Ge1 Ru4 Ta3 (Pmmm, no. 47) by r2SCAN meta-GGA -> plasma frequency 4.53 eV, rms Fermi velocity 4.19 ×10⁵ m/s, resistivity times mean free path 10.7 ×10⁻¹⁶ Ω m², lowest plasma frequency 2.70 eV, highest plasma frequency 6.06 eV, resistivity times mean free path along best axis 5.96 ×10⁻¹⁶ Ω m²
La2Ag4Zn3 (Fmmm) by r2SCAN meta-GGA -> plasma frequency 3.91 eV, rms Fermi velocity 4.97 ×10⁵ m/s, resistivity times mean free path 17.0 ×10⁻¹⁶ Ω m², lowest plasma frequency 3.59 eV, highest plasma frequency 4.24 eV, resistivity times mean free path along best axis 14.4 ×10⁻¹⁶ Ω m²
Mo2 N1 (Pmm2, no. 25) by r2SCAN meta-GGA -> plasma frequency 2.62 eV, rms Fermi velocity 2.70 ×10⁵ m/s, resistivity times mean free path 20.9 ×10⁻¹⁶ Ω m², lowest plasma frequency 1.94 eV, highest plasma frequency 3.23 eV, resistivity times mean free path along best axis 13.9 ×10⁻¹⁶ Ω m²
Li1 Mg1 Pt1 Sb1 (F-43m, no. 216) by r2SCAN meta-GGA -> plasma frequency 2.56 eV, rms Fermi velocity 6.94 ×10⁵ m/s, resistivity times mean free path 56.5 ×10⁻¹⁶ Ω m²
Au4 Bi1 In2 Sn1 (Fmmm, no. 69) by r2SCAN meta-GGA -> plasma frequency 8.06 eV, rms Fermi velocity 12.5 ×10⁵ m/s, resistivity times mean free path 10.0 ×10⁻¹⁶ Ω m², lowest plasma frequency 7.90 eV, highest plasma frequency 8.25 eV, resistivity times mean free path along best axis 9.35 ×10⁻¹⁶ Ω m²
Mn2CoSi (Pmmm) by r2SCAN meta-GGA -> plasma frequency 3.60 eV, rms Fermi velocity 3.84 ×10⁵ m/s, resistivity times mean free path 15.4 ×10⁻¹⁶ Ω m², lowest plasma frequency 2.81 eV, highest plasma frequency 4.51 eV, resistivity times mean free path along best axis 9.89 ×10⁻¹⁶ Ω m²
Co7 Ni2 (P-31m, no. 162) by r2SCAN meta-GGA -> plasma frequency 6.50 eV, rms Fermi velocity 4.45 ×10⁵ m/s, resistivity times mean free path 7.49 ×10⁻¹⁶ Ω m², lowest plasma frequency 6.46 eV, highest plasma frequency 6.51 eV, resistivity times mean free path along best axis 7.48 ×10⁻¹⁶ Ω m²
C1 S3 Sc8 Te4 (R-3m, no. 166) by r2SCAN meta-GGA -> plasma frequency 2.10 eV, rms Fermi velocity 3.12 ×10⁵ m/s, resistivity times mean free path 38.1 ×10⁻¹⁶ Ω m², lowest plasma frequency 1.21 eV, highest plasma frequency 2.42 eV, resistivity times mean free path along best axis 29.6 ×10⁻¹⁶ Ω m²
BaSrCa2Ag4 (R-3m) by r2SCAN meta-GGA -> plasma frequency 4.09 eV, rms Fermi velocity 4.84 ×10⁵ m/s, resistivity times mean free path 15.4 ×10⁻¹⁶ Ω m², lowest plasma frequency 3.97 eV, highest plasma frequency 4.14 eV, resistivity times mean free path along best axis 14.9 ×10⁻¹⁶ Ω m²
Cu2 Ge1 Se1 Te2 (Imm2, no. 44) by r²SCAN+rVV10 -> plasma frequency 1.82 eV, rms Fermi velocity 4.00 ×10⁵ m/s, resistivity times mean free path 63.3 ×10⁻¹⁶ Ω m², lowest plasma frequency 1.56 eV, highest plasma frequency 2.21 eV, resistivity times mean free path along best axis 49.2 ×10⁻¹⁶ Ω m²
La1 Mg1 Zn2 (Fm-3m, no. 225) by r2SCAN meta-GGA -> plasma frequency 5.07 eV, rms Fermi velocity 7.43 ×10⁵ m/s, resistivity times mean free path 14.3 ×10⁻¹⁶ Ω m²
Cd1 Lu1 Ni4 (F-43m, no. 216) by r2SCAN meta-GGA -> plasma frequency 3.82 eV, rms Fermi velocity 3.42 ×10⁵ m/s, resistivity times mean free path 12.0 ×10⁻¹⁶ Ω m²
Ba3Mg3Sn8 (Immm) by r2SCAN meta-GGA -> plasma frequency 3.21 eV, rms Fermi velocity 5.91 ×10⁵ m/s, resistivity times mean free path 29.8 ×10⁻¹⁶ Ω m², lowest plasma frequency 2.15 eV, highest plasma frequency 3.82 eV, resistivity times mean free path along best axis 20.7 ×10⁻¹⁶ Ω m²
As5 S1 Sc6 (C2/m, no. 12) by r2SCAN meta-GGA -> plasma frequency 3.34 eV, rms Fermi velocity 6.82 ×10⁵ m/s, resistivity times mean free path 30.6 ×10⁻¹⁶ Ω m², lowest plasma frequency 3.29 eV, highest plasma frequency 3.44 eV, resistivity times mean free path along best axis 28.5 ×10⁻¹⁶ Ω m²
Ge1 Si2 Y2 (Immm, no. 71) by r2SCAN meta-GGA -> plasma frequency 3.86 eV, rms Fermi velocity 7.00 ×10⁵ m/s, resistivity times mean free path 24.5 ×10⁻¹⁶ Ω m², lowest plasma frequency 3.17 eV, highest plasma frequency 4.81 eV, resistivity times mean free path along best axis 18.3 ×10⁻¹⁶ Ω m²
Np2 Se6 Tl3 V1 (C2/m, no. 12) by r²SCAN+rVV10 -> plasma frequency 0.38 eV, rms Fermi velocity 1.17 ×10⁵ m/s, resistivity times mean free path 435 ×10⁻¹⁶ Ω m², lowest plasma frequency 0.20 eV, highest plasma frequency 0.55 eV, resistivity times mean free path along best axis 241 ×10⁻¹⁶ Ω m²
Ba2 Ge3 Pd4 Zn1 (P-4m2, no. 115) by r2SCAN meta-GGA -> plasma frequency 4.08 eV, rms Fermi velocity 4.85 ×10⁵ m/s, resistivity times mean free path 15.7 ×10⁻¹⁶ Ω m², lowest plasma frequency 3.01 eV, highest plasma frequency 4.53 eV, resistivity times mean free path along best axis 12.6 ×10⁻¹⁶ Ω m²
C4 La3 Mg1 (C2/m, no. 12) by r2SCAN meta-GGA -> plasma frequency 3.20 eV, rms Fermi velocity 3.79 ×10⁵ m/s, resistivity times mean free path 19.6 ×10⁻¹⁶ Ω m², lowest plasma frequency 2.97 eV, highest plasma frequency 3.42 eV, resistivity times mean free path along best axis 16.8 ×10⁻¹⁶ Ω m²
Ga1 In4 Mg1 (C2/m, no. 12) by r2SCAN meta-GGA -> plasma frequency 8.41 eV, rms Fermi velocity 12.7 ×10⁵ m/s, resistivity times mean free path 9.35 ×10⁻¹⁶ Ω m², lowest plasma frequency 8.11 eV, highest plasma frequency 8.88 eV, resistivity times mean free path along best axis 8.60 ×10⁻¹⁶ Ω m²
In2 La6 Ru1 (P-62m, no. 189) by r2SCAN meta-GGA -> plasma frequency 2.05 eV, rms Fermi velocity 2.07 ×10⁵ m/s, resistivity times mean free path 26.9 ×10⁻¹⁶ Ω m², lowest plasma frequency 1.78 eV, highest plasma frequency 2.52 eV, resistivity times mean free path along best axis 17.5 ×10⁻¹⁶ Ω m²
Al4 Au7 Y3 (C2/m, no. 12) by r2SCAN meta-GGA -> plasma frequency 3.64 eV, rms Fermi velocity 4.75 ×10⁵ m/s, resistivity times mean free path 19.0 ×10⁻¹⁶ Ω m², lowest plasma frequency 2.87 eV, highest plasma frequency 4.55 eV, resistivity times mean free path along best axis 12.4 ×10⁻¹⁶ Ω m²
C1 Ga1 Sc2 (C2/c, no. 15) by r2SCAN meta-GGA -> plasma frequency 3.20 eV, rms Fermi velocity 3.34 ×10⁵ m/s, resistivity times mean free path 26.1 ×10⁻¹⁶ Ω m², lowest plasma frequency 0.61 eV, highest plasma frequency 3.91 eV, resistivity times mean free path along best axis 18.1 ×10⁻¹⁶ Ω m²
Ag1 Al4 Ca2 Pt3 (P-4m2, no. 115) by r2SCAN meta-GGA -> plasma frequency 4.65 eV, rms Fermi velocity 5.55 ×10⁵ m/s, resistivity times mean free path 13.5 ×10⁻¹⁶ Ω m², lowest plasma frequency 3.61 eV, highest plasma frequency 5.10 eV, resistivity times mean free path along best axis 11.0 ×10⁻¹⁶ Ω m²
Ga2 Ni3 Zr1 (P6₃/mmc, no. 194) by r2SCAN meta-GGA -> plasma frequency 3.58 eV, rms Fermi velocity 3.57 ×10⁵ m/s, resistivity times mean free path 15.3 ×10⁻¹⁶ Ω m², lowest plasma frequency 2.04 eV, highest plasma frequency 4.14 eV, resistivity times mean free path along best axis 12.1 ×10⁻¹⁶ Ω m²